DFT results

Task: estimate the DFT-r2SCAN result for P at the Σ9 (221)[1-10] symmetric tilt grain boundary in fcc Rh (interstitial dopant, areal concentration 2.31×10¹⁸ m⁻²).
Answer: minimum P–Rh separation 2.22 Å, Bader charge qB of the P impurity 0.15 e and normal expansion relative to the clean grain boundary 0.24 Å